[HSE06] diamond cubic Si (space group Fd-3m), interstitial As, charge 0, spin 1/2, about Cs symmetry, nucleus: Si with 4 Si at 2.36 to 2.39 Å, 3.04 Å from the atom with the most spin, mean of 2 alike (remark: the isotropic part lacks core polarization): principal ²⁹Si hyperfine value (smallest in size) = -60.6 MHz, principal ²⁹Si hyperfine value (middle in size) = -61.5 MHz, principal ²⁹Si hyperfine value (largest in size) = -65.0 MHz
[HSE06] 4H-SiC, chlorine atom occupying a carbon lattice site (Cl_C), 4H polytype, charge 0, spin 1/2, on the hexagonal site of C, about Cs symmetry, nucleus: Si with 4 C at 1.89 to 1.90 Å and 1 Si at 2.64 Å, 2.64 Å from the atom with the most spin (remark: the isotropic part lacks core polarization): principal ²⁹Si hyperfine value (smallest in size) = -23.9 MHz, principal ²⁹Si hyperfine value (middle in size) = -24.1 MHz, principal ²⁹Si hyperfine value (largest in size) = -27.3 MHz
[HSE06] quartz (SiO2) (space group P3221, No. 154), oxygen–tin complex (O_i–Sn_Si), charge +1, spin 1/2, about C1 symmetry, nucleus: Si with 4 O at 1.61 to 1.62 Å, 3.67 Å from the atom with the most spin (remark: the isotropic part lacks core polarization): principal ²⁹Si hyperfine value (smallest in size) = -0.26 MHz, principal ²⁹Si hyperfine value (middle in size) = 0.53 MHz, principal ²⁹Si hyperfine value (largest in size) = 0.55 MHz